Compound & Symmetry & System & Theory & Refractive index at 589 nm, if that lies below the direct gap & Birefringence at 589 nm, if that lies below the direct gap \\
\hline
KTaSi$_2$O$_7$ & P4bm & gap: own, wavelength: 589, thickness: 500 & r2SCAN with independent particles and r2SCAN's gap, at 589 nm & 1.79 & 0.089 \\
Ti9Sn4O26 & C2/m & gap: HSE06, wavelength: 589, thickness: 500 & r2SCAN with independent particles and HSE06's gap, at 589 nm & 2.22 & 0.297 \\